DFT results

Calculations on Ge2 Sb2 Ti1 Zr1 (space group P4mm) with r2SCAN yield an unscreened Drude plasma energy of 4.10 eV, a minimum Drude plasma frequency over polarization directions of 2.32 eV, a first (lowest) plasmon energy of 17.52 eV, an opaque-surface solar absorptance α_sol of 48 %, a daylight transmittance of a 10 nm film of 17 % and a width of the energy range where the principal components of Re ε differ in sign of 0.00 eV.
With r2SCAN, we obtain for Ti2Ni2Ga (space group P42/mnm) an unscreened Drude plasma energy of 3.07 eV, a minimum Drude plasma frequency over polarization directions of 2.21 eV, a first (lowest) plasmon energy of 15.59 eV, a negative of the ratio of the real to the imaginary part of the permittivity at 633 nm of 0.09, an opaque-surface solar absorptance α_sol of 40 % and a daylight transmittance of a 10 nm film of 18 %.